First-principles data

Q: What does r²SCAN+rVV10 give for rock salt AlN with Sr on 4.17% of the cation sites and Ge on 4.17% of the cation sites (stress-free, one quasi-random Al44Sr2Ge2N48 cell)?
A: The effective coordination number of Al is 5.8, the average length of bonds to Al is 2.032 Å, the effective coordination number of Ge is 6.0, the average length of bonds to Ge is 2.030 Å, the effective coordination number of Sr is 6.0 and the average length of bonds to Sr is 2.295 Å.